DFT results

BaLaNO (R3m), (11-20) facet, 7.5 Å thick film | HSE06 hybrid DFT | calculated direct gap E_g,dir: 1.712 eV
TiIr2RhAl4 (R-3m), In substituting for Al (8-fold site), 1 in 16 | PBEsol+DMFT (remark: not the ground state) | maximum long-time d-shell magnetic moment in the paramagnetic phase: 0.952 μB | largest unscreened (instantaneous) d-shell local moment: 1.847 μB
potassium hexafluoroiridate(IV) (P-3m1), Cs-on-K substitution, 1/6 substitution | r2SCAN+D3(BJ) | net μ_spin per cell: 3 μB | max. atomic spin moment m_s: 0.599 μB
BaF6KV (P3m1), neutral F vacancy (site 1 of 2), 27-atom simulation cell, with respect to the elemental phases | r2SCAN+D3(BJ) (remark: doubtful: it includes the strain energy of another functional's geometry) | ΔE_f: 5.7 eV
RuAgCu2 (P3m1), (11-20) surface, 8.0 Å film | BEEF-vdW (remark: doubtful) | max. atomic spin moment m_s: 0.602 μB
MgHf4Zn (P4/mmm) | HSE06 hybrid DFT | calculated E_g: 0.0 eV
Bi2O2ClBr (P4mm), Pb substituting for Bi (site 2 of 2), 1 in 8 | r2SCAN+D3(BJ) | net μ_spin per cell: 0.999 μB | max. atomic spin moment m_s: 0.211 μB
Mg6NiO8 (Fm-3m) | SCAN | calculated E_g: 2.0 eV
InPtZnZr (F-43m), (110) facet, 6.9 Å thick film | r2SCAN meta-GGA | electronic DOS in a window of about ±0.2 eV centered on the Fermi energy: 0.602 states/eV per atom
Co2In4Sc3 (P-6), neutral Sc on the In site (10-fold site), 27-atom host supercell | r2SCAN+rVV10 | electronic DOS in a window of about ±0.4 eV centered on the Fermi energy: 0.511 states/eV per atom | degree of spin polarisation around E_F: -9.31 % | net μ_spin per cell: 1.694 μB | max. atomic spin moment m_s: 1.072 μB
PbSe2Sr (P4/mmm) | BLYP | harmonic mean of the directional hole effective masses: 0.163 m₀
As5BGa2In2 (Cm), neutral In on the As site (site 1 of 5), 50-atom host supercell | DD-PBE0 | calculated largest spacing between adjacent energy levels near the Fermi level: 0.207 eV | calculated energy separation between the highest filled and lowest empty states: 0.000 eV | net μ_spin per cell: 0.000 μB | max. atomic spin moment m_s: 0.000 μB
Ca4F5H3 (P-43m) | r2SCAN+rVV10 | photon energy at which the absorption coefficient reaches 10 μm⁻¹: 5.660 eV | reflectivity at 589 nm: 5.767 % | n(589 nm): 1.632 | k (589 nm): 0.000 | n(193 nm): 1.546 | k (193 nm): 0.319
YAsS4 (P-1), sheet, 2 layers | DFT-LDA | electron affinity (EA): 5.2 eV
SiS2, (010) film, about 12 Å thick, with Se for the outermost S | HISS | calculated direct gap E_g,dir: 3.653 eV
CoMoNi2Si5 (I-4m2), Re-on-Mo substitution, 1/5 substitution | MS-B86bl | electronic DOS in a window of about ±0.4 eV centered on the Fermi energy: 0.429 states/eV per atom
Br4Cs3F4Rb (Amm2) | HSE06 hybrid DFT | atomic volume: 31 A^3/atom
BaHLiO (P4/nmm), neutral H vacancy, 32-atom host supercell | r2SCAN meta-GGA | net μ_spin per cell: 1 μB | max. atomic spin moment m_s: 0.016 μB
L12 MnPt3 (Pm-3m), Ir substituting for Pt, 16.7% Ir | PBEsol+DMFT | maximum long-time d-shell magnetic moment in the paramagnetic phase: 3.774 μB | largest unscreened (instantaneous) d-shell local moment: 3.913 μB
Au4CeZn2 (I4/mmm), (100) facet, 3.5 Å thick film | DFT (PBEsol) | work function: 4.8 eV
GeLa2Ni2Si (P-6m2) | DFT (PBEsol) | electronic DOS in a window of about ±0.4 eV centered on the Fermi energy: 0.916 states/eV per atom
GaIn3Se2Te2 (Pm), atomically thin sheet, 1 monolayer | DFT-LDA (remark: doubtful: it includes the strain energy of another functional's geometry) | E_f: -0.3 eV per atom
FePd7 (Fm-3m), neutral Pd on the Fe site, 32-atom host supercell | DFT (PBEsol) | electronic DOS in a window of about ±0.4 eV centered on the Fermi energy: 1.306 states/eV per atom | degree of spin polarisation around E_F: -22.25 % | net μ_spin per cell: 19.82 μB | max. atomic spin moment m_s: 3.397 μB
Ga8N3P3Sb2 (Cm) | HSE06 hybrid DFT | E_f: -0.1 eV per atom
V5Cr4Zn (P4/mmm), (101) surface, 5.7 Å film | DFT (PBEsol) | work function: 4.0 eV
Bi2O2Sr2Te3 (C2/m) | HISS+SOC | calculated direct gap E_g,dir: 0.940 eV | harmonic mean of the directional hole effective masses: 0.282 m₀
Pt3TaTi2 (Imma) | r2SCAN meta-GGA | electronic DOS in a window of about ±0.4 eV centered on the Fermi energy: 0.787 states/eV per atom
Al4Fe8U (I4/mmm), Co-on-Fe substitution (site 2 of 2), 6.25% Co doping | PBEsol+SOC (remark: doubtful: differences from other cells or methods may come from unequal k-meshes, smearings or other settings) | net μ_spin per cell: 20.62 μB
SrNiO3 (P63mc), (10-10) surface, 4.6 Å film | HSE06 hybrid DFT | calculated E_g: 3.3 eV
Ge4SiSn7 (P3m1) | HSE06 hybrid DFT | electronic DOS in a window of about ±0.4 eV centered on the Fermi energy: 0.064 states/eV per atom
AgPt2Te3 (P-3m1), (0001) facet, 10.3 Å thick film | HSE06 hybrid DFT (remark: doubtful: it includes the strain energy of another functional's geometry) | surface energy per unit area: 0.1 J/m²
SrSnF6 (P312) | r2SCAN meta-GGA | calculated E_g: 6.5 eV